Mo [Im-3m], F-H pair (F off-centre on a vacant Mo site and interstitial H), 108-site supercell, 2.13 Å apart, sharing no host neighbours, F beside 5 Mo, H beside 3 Mo by PBEsol on rescaled r²SCAN geometries (remark: not checked against measurements; may include binding to the vacancy beside F; the interaction reaches far, so further shells and periodic images may matter) -> E_b (positive if bound) 0.917 eV